Simulation summary

When a (331)-oriented cubic Heusler Ni₂MnGa surface is calculated with r2SCAN meta-GGA, the electron work function is 4.37 eV.
We ran DFT (PBEsol) on the (30-34) surface of La3MgBi5 (space group P63/mcm) and found that its electron work function is 3.84 eV.
We ran r2SCAN meta-GGA on a (001)-oriented CaAl₂Si₂ surface (space group I4/mmm) and found that its electron work function is 2.41 eV.
When the (101) surface of NaHf3N4 (space group C2/m) is calculated with r2SCAN meta-GGA, the electron work function is 1.99 eV.
When the (120) surface of MgAg7Zn4 (space group P-1) is calculated with r2SCAN meta-GGA, the electron work function is 4.48 eV.
We ran r2SCAN meta-GGA on a (110)-oriented ZrTiSb surface (space group I4/mmm) and found that its electron work function is 3.23 eV.
When a (001)-oriented LaScSb surface (space group I4/mmm) is calculated with r2SCAN meta-GGA, the electron work function is 2.18 eV.
We ran r2SCAN meta-GGA on a (111)-oriented ScPt₂In surface (space group Fm3̄m) and found that its electron work function is 4.51 eV.
When a (010)-oriented SrPd₂Bi₂ surface (space group P2₁/m) is calculated with r2SCAN+rVV10, the electron work function is 3.98 eV.
We ran r2SCAN meta-GGA on a (201)-oriented ErRhGe surface (space group Pnma) and found that its electron work function is 3.67 eV.
We ran r2SCAN meta-GGA on the (10-2) surface of NiPd3Si4 (space group P21/m) (no spin) and found that its electron work function is 4.75 eV.
When the (120) surface of Ti3Mo3B4 (space group Amm2) is calculated with r2SCAN meta-GGA, the electron work function is 4.47 eV.